According to r2SCAN, the (10-1) face of EuOsSi₂ in No. 11 has a surface energy of 1.65 J/m2.
According to r2SCAN with hybrid band edges, amorphous Lu0.9Ti0.1O1.55 on GaN (remark: a learned potential made the glass) has a hole barrier of 1.10 eV.
According to r2SCAN+rVV10, tungsten diselenide (0001) covered by strontium cyanamide (01-12), coincidence cell 2 has a work of separation of 0.352 J/m², a shortest distance across of 3.28 Å and an interface dipole of -0.409 eV.
According to r2SCAN+rVV10, Pm-3m PrHg(100) on P4/nmm NaMgAs(001) (remark: this method failed a lab check: work of separation) has a work of separation of 0.746 J/m².
According to r2SCAN+rVV10, yttrium sulfide (10-1) covered by ScPt₃(100) has a shortest distance across of 2.31 Å and an interface dipole of 1.32 eV.
According to r2SCAN+rVV10, R-3m RbTbSe2(10-11) on P-3m1 CaZn2As2(10-11), fit 2 has a work of separation of 0.573 J/m², a shortest distance across of 2.82 Å and an interface dipole of -0.900 eV.
According to HSE06+SOC, the Si₁₋ₓGeₓ (x = 0.90625)/ZnS₀.₅Se₀.₃₁₂₅Te₀.₁₈₇₅ interface, strained to GaAs (110) (remark: this method failed a lab check: barrier for electrons) has an electron barrier from the first layer into the second of 0.0715 eV.
At the r2SCAN+rVV10 level, samarium oxysulfide (0001) covered by cubic carbon(111), coincidence cell 2 shows a shortest distance across of 1.44 Å.
At the r2SCAN+rVV10 level, LuNiSb(110) covered by molybdenum phosphide (10-11) shows a shortest distance across of 2.21 Å and an interface dipole of 0.528 eV.
According to r2SCAN+rVV10, Fm-3m Pb(111) on Pmn21 Cu3AsS4(010) (remark: this method failed a lab check: work of separation) has a work of separation of 0.704 J/m².
At the r2SCAN level, the (221) face of CuBC₄N₄ in No. 215 (remark: perhaps lowered by a distortion) shows a surface energy of 0.36 J/m2.
At the r2SCAN+rVV10 level, barium orthotitanate (001) covered by indium monotelluride (100), coincidence cell 2 shows a shortest distance across of 2.09 Å and an interface dipole of 1.70 eV.